crystal & symmetry & method & result \\
\hline
AuCu3-type YPd3 & - & DFT-r2SCAN & interband ε_2 at 0.5 eV 0.44; interband ε_2 at 0.75 eV 0.60; interband ε_2 at 1 eV 1.5; interband ε_2 at 1.25 eV 15; interband ε_2 at 1.5 eV 7.7; interband ε_2 at 2 eV 12 \\
Cu1 Ni1 Zr1 & #107 & DFT-r2SCAN & electric field gradient V_zz at Zr 1.96 ×10²¹ V/m²; η_Q(Zr) 0.00; modulus of the zirconium nuclear quadrupole coupling e²Qq/h 8.36 MHz; highest nuclear quadrupole resonance frequency of zirconium 2.51 MHz; electric field gradient V_zz at Ni -2.33 ×10²¹ V/m²; η_Q(Ni) 0.00 \\